{"formula": "BHS", "sg": "R3m", "xc": "vdW-DF3-opt2", "formation enthalpy [eV atom⁻¹]": -0.4}